| Formula | Case | Method | Remark | Result |
|---|---|---|---|---|
| 4H-SiC | Mn-for-C substitution, 4H structure, Mn relaxed from the quasi-cubic C site to an interstitial-like position next to the vacancy, defect charge +2, 3 unpaired spins, no electron-phonon scattering, defect density 1e20 cm^-3 | HSE06 (partly with r²SCAN force constants) + T-matrix and Boltzmann transport | the same calculation in r2SCAN missed its lab check on dopants that give free carriers; the defect's scattering is probably a little low; leaves out scattering by the defect's spin or reorientation; from a small supercell, whose images affect the defect strongly | average defect scattering rate of 2 THz phonons from the force-constant difference alone 0.49 ns⁻¹; average defect scattering rate of 3 THz phonons from the force-constant difference alone 3.7 ns⁻¹; average defect scattering rate of 4 THz phonons from the force-constant difference alone 26 ns⁻¹; average defect scattering rate of 6 THz phonons from the force-constant difference alone 120 ns⁻¹; average defect scattering rate of 8 THz phonons from the force-constant difference alone 190 ns⁻¹; average defect scattering rate of 12 THz phonons from the force-constant difference alone 160 ns⁻¹ |
| corundum-type gallium oxide | Zr substitutional on Ga, charge +1, defect conc. 1E20 cm-3, w/o free-carrier scattering | r²SCAN + T-matrix and Boltzmann transport | this method missed its lab check on dopants that give free carriers; the defect's scattering is probably a little low | average defect scattering rate of 1.5 THz phonons from the force-constant difference alone 0.44 ns⁻¹; average defect scattering rate of 2 THz phonons from the force-constant difference alone 1.6 ns⁻¹; average defect scattering rate of 3 THz phonons from the force-constant difference alone 16 ns⁻¹; average defect scattering rate of 4 THz phonons from the force-constant difference alone 65 ns⁻¹; average defect scattering rate of 6 THz phonons from the force-constant difference alone 29 ns⁻¹; average defect scattering rate of 8 THz phonons from the force-constant difference alone 84 ns⁻¹ |